First-principles data

pristine copper (111) substrate, Br atom (in Br3Si; bonded to Si, and to Cu of the surface; one of 2 alike) of reacted SiBr4 (split into Br3Si (on Cu) and Br (on Cu)), 1.14 nm⁻² coverage / r2SCAN on r2SCAN+rVV10 geometries (remark: other products may be lower) / Bader charge of Br (ground state) -0.59 e / Bader charge of Br (with the core hole, counting its charge) -0.02 e / adsorbate's gain of Bader electrons with the core hole (which overstates the charge transfer) 0.64 / range of the initial-state Br 3d5/2 shifts over the like atoms (highest less lowest) 0.14 eV